Within HSE06 defect energies in mass action, WSe2, doped with 10^20.65 cm⁻³ Nb, grown at 1100 °C with anion share 0.6 (remark: in holes, at the solubility limit) is found to have a log10 of the doping limit per cm³ of 21.03.
Si with 10% Ge, doped with 10^20.2 cm⁻³ Be, grown at 850 °C was studied in HSE (25% exact exchange in Si, 33% in Ge) defect energies with mass action (remark: in holes, at the solubility limit), where its log10 of the doping limit per cm³ equals 15.19.
CuAlO2, doped with 10^19.85 cm⁻³ Mg, grown at 1080 °C with anion share 0.85 and copper share 1 was studied in our DFT code (r²SCAN) (remark: in holes, at the solubility limit), where its log10 of the doping limit per cm³ equals 20.67.
Si with 25% Ge, doped with 10^20.02 cm⁻³ Ga, grown at 900 °C was studied in our DFT code (r²SCAN) (remark: in holes, at the solubility limit), where its log10 of the doping limit per cm³ equals 20.44.
GaAs, doped with 10^18.85 cm⁻³ Be, grown at 625 °C with anion share 1 and 10^−3 bar of hydrogen, annealed at 500 °C was studied in VASP (PBEsol with hybrid band edges) (remark: in holes, at the solubility limit), where its log10 of the doping limit per cm³ equals 19.34.
Within our DFT code (r²SCAN), SiGe alloy (Ge content: 20%, Ga concentration: 10^19.15/cm³, growth: 700 °C in 10^−3.5 bar hydrogen, post-growth anneal: 400 °C) (remark: in holes, at the solubility limit) is found to have a log10 of the doping limit per cm³ of 20.04.
a crystal of SnO grown under hydrogen at 10^−3 bar, anion share 1 and a temperature of 400 °C, with gallium doping of 10^19.8 per cm³ was studied in VASP (PBEsol with hybrid band edges) (remark: hydrogen from H2 or its compound with the anion, whichever gives it the lower chemical potential; in holes, at the solubility limit), where its log10 of the doping limit per cm³ equals 16.19.
Within VASP (PBEsol with hybrid band edges), GaSe:Be ([Be] = 10^17.5 cm⁻³, growth temperature 700 °C, anion share 1) (remark: in holes, at the solubility limit) is found to have a log10 of the doping limit per cm³ of 13.63.
WS2:Nb ([Nb] = 10^18 cm⁻³, growth temperature 1100 °C, anion share 0.65) was studied in our DFT code (r²SCAN) (remark: in holes, at the solubility limit), where its log10 of the doping limit per cm³ equals 20.78.
MoSe2:Nb ([Nb] = 10^18.5 cm⁻³, growth temperature 1100 °C, anion share 0.7) was studied in VASP (PBEsol with hybrid band edges) (remark: in holes, at the solubility limit), where its log10 of the doping limit per cm³ equals 20.77.
Within VASP (PBEsol with hybrid band edges), GaAs, doped with 10^19.25 cm⁻³ C, grown at 725 °C with anion share 0 (remark: in holes, at the solubility limit) is found to have a log10 of the doping limit per cm³ of 16.09.
zinc-doped GaSb with a dopant concentration of 10^20.03 cm⁻³, annealed at 400 °C after growth at 400 °C, an anion share of 0.85 and a hydrogen partial pressure of 10^−3 bar was studied in VASP (PBEsol with hybrid band edges) (remark: in holes, at the solubility limit), where its log10 of the doping limit per cm³ equals 20.14.
SnSe:Na ([Na] = 10^20.1 cm⁻³, growth temperature 500 °C, anion share 1) was studied in HSE (33% exact exchange) defect energies in mass action (remark: in holes, at the solubility limit), where its log10 of the doping limit per cm³ equals 19.62.
Ge:Ga ([Ga] = 10^19.75 cm⁻³) grown at 900 °C was studied in HSE (25% exact exchange in Si, 33% in Ge) defect energies in mass action (remark: in holes, at the solubility limit), where its log10 of the doping limit per cm³ equals 20.72.
Within VASP (PBEsol), GaSb:Be ([Be] = 10^20.3 cm⁻³, growth temperature 700 °C, anion share 1) (remark: in holes, at the solubility limit) is found to have a log10 of the doping limit per cm³ of 20.56.
Within VASP (PBEsol with hybrid band edges), Si:B ([B] = 10^20.04 cm⁻³) grown at 1200 °C (remark: in holes, at the solubility limit) is found to have a log10 of the doping limit per cm³ of 19.95.
Within VASP (PBEsol with hybrid band edges), SnSe with a SnS content of 35% and silver doping of 10^17 cm⁻³, for a growth temperature of 360 °C and an anion share of 1 (remark: in holes, at the solubility limit) is found to have a log10 of the doping limit per cm³ of 18.70.
Within VASP (PBEsol with hybrid band edges), GaSb:Cd ([Cd] = 10^19 cm⁻³, growth temperature 400 °C, anion share 0.5) (remark: in holes, at the solubility limit) is found to have a log10 of the doping limit per cm³ of 19.14.
SnS:Na ([Na] = 10^19.7 cm⁻³, growth temperature 300 °C, anion share 1) was studied in VASP (PBEsol with hybrid band edges) (remark: in holes, at the solubility limit), where its log10 of the doping limit per cm³ equals 19.70.
BP:Be ([Be] = 10^19.7 cm⁻³, growth temperature 1100 °C, anion share 0.29) was studied in VASP (PBEsol) (remark: in holes, at the solubility limit), where its log10 of the doping limit per cm³ equals 19.77.
zinc-doped GaAs with a dopant concentration of 10^19.25 cm⁻³, annealed at 475 °C after growth at 875 °C, an anion share of 0.5 and a hydrogen partial pressure of 10^−1 bar was studied in HSE (33% exact exchange) defect and phase energies in mass action (remark: in holes, at the solubility limit), where its log10 of the doping limit per cm³ equals 20.04.
Within our DFT code (r²SCAN), GaAs:Zn ([Zn] = 10^19.3 cm⁻³, growth temperature 1000 °C, anion share 0.68) (remark: in holes, at the solubility limit) is found to have a log10 of the doping limit per cm³ of 20.82.
Within VASP (PBEsol with hybrid band edges), a 4H-SiC crystal grown at 1700 °C (anion share 1) with Al incorporated at 10^18.65 cm⁻³ (remark: in holes, at the solubility limit) is found to have a log10 of the doping limit per cm³ of 17.19.
Within VASP (PBEsol), GaAs, doped with 10^17.9 cm⁻³ Ge, grown at 1000 °C with anion share 0 (remark: in holes, at the solubility limit) is found to have a log10 of the doping limit per cm³ of 20.47.